DFT results

Ga5 In1 P6 in Pmm2, #25, Si_Ga (site 3 of 3), 1 in 10 by LDA (remark: doubtful: it includes the strain energy of another functional's geometry) → substitution energy 1.21 eV
Cu1 Pt1 Ta1 Zn1 in F-43m, #216, Ni_Pt, 1 in 8 by PET-OMat-S (machine-learned potential) → substitution energy 0.86 eV
ordered GeS0.5Se0.5 in P3m1, #156, Bi_Se, 1 in 9 by rVV10 → substitution energy 1.53 eV
Ba2IrCu in R3m, Ag substituting for Cu, 1 in 7 by SevenNet-l3i5 (machine-learned potential) → substitution energy 0.38 eV
Mg1 O4 Ti2 in I41/amd, #141, Cd_Ti, 1 in 8 by PBEsol (remark: doubtful) → substitution energy 3.85 eV
Hf1 In1 Pd1 in P31m, #157, Pb_In, 1 in 9 by HSE06 → substitution energy 0.79 eV
Ag1 Ga1 V1 in P4/nmm, #129, Cr_V, 1 in 8 by PET-OMat-S (machine-learned potential) → substitution energy 0.28 eV
Ag3 Pd1 in P63/mmc, #194, Zn_Ag, 1 in 18 by AM05 (remark: doubtful: it includes the strain energy of another functional's geometry) → substitution energy -0.60 eV
2H-tantalum disulfide, Mg_Ta, 1 in 8 by SevenNet-l3i5 (machine-learned potential) (remark: doubtful: it includes the strain energy of another functional's geometry) → substitution energy 1.45 eV
Ti5Se4 in I4/m, Cl substituting for Se, 1 in 12 by MACE-MPA-0 (machine-learned potential) → substitution energy 0.93 eV
Al2 Ni1 Rh1 in P4/mmm, #123, Fe_Al (site 1 of 2), 1 in 12 by MACE-MPA-0 (machine-learned potential) (remark: doubtful: it relaxed to a cell whose proportions differ from the given one's by over 8%) → substitution energy 1.55 eV
IGZO in R3m, #160, Bi_In, 1 in 4 by LDA (remark: doubtful: it includes the strain energy of another functional's geometry) → substitution energy 1.66 eV
Al1 Ga1 Mg1 O4 in C2/m, #12, Cd_Ga, 1 in 6 by MACE-MPA-0+D3(BJ) (machine-learned potential) → substitution energy 3.27 eV
Cu1 Rb2 Se4 Ta1 in P-1, #2, Zn_Cu, 1 in 4 by r2SCAN+rVV10 (remark: doubtful: it includes the strain energy of another functional's geometry) → substitution energy 0.96 eV
Ir1 Ni2 Pd1 Si2 in P4mm, #99, Al_Si (next to 1 Ir, 4 Ni and 4 Pd), 1 in 8 by PET-OMAD-S (machine-learned potential) → substitution energy 0.58 eV
ZnGeO3 in Pnma, Pt substituting for Ge, 1 in 8 by PBEsol → substitution energy 3.68 eV